At the r²SCAN shifted to the HSE06 gap level, SrPaB$_2$O$_6$ (space group R$\bar{3}$, no. 148) shows a refractive index at 589 nm (across c) of 1.76 and a refractive index at 589 nm (along c) of 1.69.
At the r²SCAN+rVV10 shifted to the HSE06 gap level, C5H9ErN2O8 (space group C2221) shows a refractive index at 589 nm (along a) of 1.62, a refractive index at 589 nm (along b) of 1.64 and a refractive index at 589 nm (along c) of 1.58.